Within HSE06 on r2SCAN geometries, a Ga atom (bonded to 4 O; 3.12 Å from the defect) at interstitial H (charge -1; as H on metal; nearest metals Ga at 1.6 Å, In at 2.0 Å, Ga at 2.9 Å, Ga at 3.1 Å and Ga at 3.1 Å) in a-InGaZnO4 (low density, 5.24 g/cc) (remark: such values missed their lab check; a learned potential made the glass; usually not the lowest form at this charge) is found to have a ⁷¹Ga C_Q of -12.1 MHz.